DFT results

Fe6BSiGe (#174); DFT-PBEsol; net magnetic moment: 1.4 μB/atom
RhNiCu2 (#225); mBEEF; net magnetic moment: 0.3 μB/atom
MgLu2RhO6 (#148); DFT-r2SCAN; net magnetic moment: 0.1 μB/atom
SrMn2F6 (#162); DFT-PBEsol; net magnetic moment: 1.1 μB/atom